{"compound": "Ga3Pd5", "space_group": "No. 55", "system": "(2 0 1) slab", "method": "RPBE", "remark": "on (201), with the saddle 0.54 eV below the gas", "dissociative adsorption barrier of gas-phase O2 (RPBE) [eV]": 0.00}
{"compound": "ZrGeTe", "space_group": "No. 129", "method": "rev-vdW-DF2", "density [g cm⁻³]": 7.43, "ΔE vs. competing phases [meV per atom]": -64, "DOS(E_F) [per eV per atom]": 0.21, "experimental value": "density 7.51 g/cm³ (tetragonal, directly measured, not X-ray)"}